Simulation summary

According to DFT-r2SCAN, In2PBi (space group No. 122) (lattice fixed to that of In2AsBi) (remark: without LO-TO splitting) has a top optical phonon of 277 cm-1.